Simulation summary

formula & functional & result \\
\hline
CH3NHC on the (110) surface of molybdenum & rev-vdW-DF2 & smallest bond length between C of the adsorbate and Mo of the surface 2.04 Å; smallest bond length between N of the adsorbate and Mo of the surface 2.31 Å; longest C-N bond length in the adsorbate 1.47 Å; internal N-H bond length of the adsorbate 1.02 Å; internal C-H bond length of the adsorbate 1.10 Å \\
surface-bound CH3CHC on (001)-oriented, Mo/N-terminated beta-phase Mo2N & rev-vdW-DF2 & smallest bond length between C of the adsorbate and Mo of the surface 2.19 Å; d_max(C-C) within the adsorbate 1.51 Å; internal C-H bond length of the adsorbate 1.10 Å \\